Computed values

compound  case  theory  remark  result
InAs (indium(III) arsenide)  interstitial Ar atom, best-case growth conditions for incorporation, μ_Ar = 0 eV with the elemental standard state as zero  r²SCAN+rVV10 with HSE06 band edges  a lower state may be missing; not checked against measurements  formation energy E_f of the defect with charge 0 for a Fermi level at the top of the valence band 3.03 eV; midgap formation energy 3.03 eV
amorphous Ga-Zn oxide (Ga:Zn = 1:5)  O atom (neighbours Ga at 1.84 Å (which has 4 O), Zn at 1.87 Å (3 O), Zn at 1.94 Å (4 O); 2.41 Å from the defect) at an O vacancy (charge +2; the missing O was bonded to 1 Ga and 3 Zn; nearest metals Zn at 2.1 Å, Zn at 2.2 Å, Zn at 2.3 Å, Ga at 2.4 Å and Zn at 3.5 Å)  r²SCAN  not checked against measurements; a learned potential made the glass; includes a lasting rearrangement of the glass; without the cell's charged background, about 0.2 eV higher per unit of positive charge; with the core hole its sign may differ  ΔE_B(O 1s, initial state) with respect to the pristine-film O average 0.39 eV; defect-induced initial-state shift in the O 1s binding energy of the same atom 0.81 eV
aq. reaction producing H₂O + GeHF(SiH₃)(OSiH₃) from H₂O₂ + GeHF(SiH₃)₂  solutes in molecular (undissociated) form, 1 M in pure water, implicit solvation only  LC-ωPBE-D3(BJ)/SMD//B3LYP-D4  checked against only a few measurements  G(products) − G(reactants) at 25 °C -437.9 kJ/mol
magnesium aluminum oxide spinel  B atom occupying an Al lattice site  r²SCAN with HSE06 band edges  the host's gap may be too narrow; the carriers probably lie mostly on the host's atoms  (0/2-) thermodynamic transition level above the valence band edge 6.88 eV; (0/2-) thermodynamic transition level below the conduction band edge 0.30 eV